Simulation summary

VAu (No. 12) was studied in r²SCAN, where its nearest-neighbour spacing d(V–V) equals 2.42 Å and its nearest-neighbour V–Au distance equals 2.76 Å.